First-principles data

* BeGeP2 (#122), temperature: 450: r²SCAN lattice thermal conductivity along the most conductive direction at 450 K (BTE, r2SCAN) 43.85 W/m-K, lattice contribution to the thermal conductivity at 450 K (directional average, single isotope per element, r2SCAN + BTE) 47.75 W/m-K, four-phonon contribution to the total scattering rate of heat-carrying phonons at 450 K (BTE, r2SCAN) 9.5 %, phonon mean free path at 50% cumulative lattice thermal conductivity at 450 K (BTE, r2SCAN) 297.6 nm, r2SCAN-BTE κ_l ∥ a at 450 K 41.78 W/m-K, component of the lattice thermal conductivity tensor along b at 450 K (DFT-r2SCAN, BTE) 41.78 W/m-K